| crystal | symmetry | functional | remark | bulk over shear modulus | longitudinal sound speed [km/s] | transverse sound speed [km/s] | mean sound speed [km/s] | Debye temperature [K] | minimum lattice thermal conductivity [W/(m K)] |
|---|---|---|---|---|---|---|---|---|---|
| Ni₈Ru | I4/mmm | r2SCAN meta-GGA | metallic, and in good metals electrons carry most of the heat | 2.07 | 6.16 | 3.34 | 3.73 | 499 | 1.4 |
| CaFeAl₁₁ | C2/m | r2SCAN meta-GGA | metallic, and in good metals electrons carry most of the heat | 1.84 | 6.84 | 3.84 | 4.28 | 498 | 1.2 |
| La₆Al₂SiSe₁₄ | P3 | r2SCAN+rVV10 | - | 2.01 | 4.08 | 2.23 | 2.49 | 250 | 0.54 |
| SrZn₂ | P6₃/mmc | r2SCAN meta-GGA | metallic, and in good metals electrons carry most of the heat | 1.79 | 3.63 | 2.05 | 2.28 | 242 | 0.54 |
| MgTa₂S₄ | Imm2 | r2SCAN meta-GGA | - | 3.55 | 4.52 | 2.04 | 2.31 | 260 | 0.69 |
| ZrCoSi | P4/nmm | r2SCAN meta-GGA | metallic, and in good metals electrons carry most of the heat | 1.42 | 6.62 | 3.99 | 4.42 | 534 | 1.3 |
| FeNi3Rh2 | C2/m | r2SCAN meta-GGA | metallic, and in good metals electrons carry most of the heat | 2.54 | 5.76 | 2.92 | 3.28 | 425 | 1.2 |
| Ca2RhGa6 | C2/m | r2SCAN meta-GGA | metallic, and in good metals electrons carry most of the heat | 1.93 | 4.71 | 2.61 | 2.91 | 326 | 0.78 |